DFT-PBEsol predicts that Ta2CoP [Amm2] has a ΔEf of -0.7 eV atom⁻¹.